Computed values

Compound & Symmetry & Case & Theory & Remark & Result \\
\hline
Pt$_3$NiAl$_4$ & R3 & biaxial ε$_∥$ = +1%, (0001) plane & EAM (force field) & without LO-TO splitting & maximum zone-center phonon frequency (no LO-TO splitting) 316 1/cm \\
Mg3ZnO4 & Pm-3m & -1.6% biaxial strain in the (001) plane & SCAN & - & cell volume per atom 9.1 Å³/atom \\
Zr$_2$Ti$_3$N$_5$ & R-3m & biaxial ε$_∥$ = +0.5%, (0001) plane & DFT (PBE) & - & lattice strain perpendicular to the (0001) planes -0.388 % \\
rutile VO2 & P42/mnm & +2.25% biaxial strain in the (110) plane & DFT (PBEsol) & - & lattice strain perpendicular to the (110) planes -0.829 % \\
Ti$_3$Ir$_3$GeSi$_2$ & P-6 & - & DFT (r2SCAN) & - & density of states within about 0.2 eV of the Fermi energy 0.657 states/eV per atom \\
TaWAs$_2$ & Pmm2 & biaxial ε$_∥$ = -1.2%, (100) plane & LDA+SOC & - & density of states within about 0.2 eV of the Fermi energy 0.406 states/eV per atom; average Fermi velocity 4.021 10⁵ m/s \\
InGa$_2$As$_3$ & P3m1 & - & DFT-LDA & doubtful & C44 32.78 GPa; VRH Poisson's ratio 0.276; calculated Vickers hardness (empirical relation) 5.340 GPa; longitudinal wave velocity of the polycrystalline aggregate 4.548 km/s; speed of sound (shear waves, polycrystal) 2.531 km/s; elastic-constant Debye temperature T$_D$ 290.9 K \\
WMo$_2$N$_3$ & P-6m2 & uniaxial strain ∥ [0001]: -2% & DFT (PBEsol) & - & density of states within about 0.4 eV of the Fermi energy 0.435 states/eV per atom; strain energy 9.013 meV/atom; uniaxial stress σ (positive in tension) -14.24 GPa \\
tetragonal BiOCl & P4/nmm & +3% uniaxial strain along [110] & MACE-MPA-0+D3(BJ) (machine-learned potential) & - & strain energy 6.646 meV/atom; uniaxial stress σ (positive in tension) 3.826 GPa \\
Mg$_2$SnO$_3$ & P-3m1 & - & DFT (PBEsol) & - & mass density 5.250 g/cm^3; mean nearest-neighbour distance 2.190 Å; length of lattice vector a 3.106 Å; c lattice constant 8.152 Å; average Sn-site bond length (6 nearest neighbors) 2.502 Å \\
Pb$_3$ZrTi$_2$O$_9$ & P4mm & - & DFT-LDA & - & reciprocal of the direction-averaged inverse hole effective mass 0.603 mₑ \\
Be$_3$ZnO$_4$ & Pm & - & HSE06@PBE & - & calculated E$_g$^dir 5.704 eV \\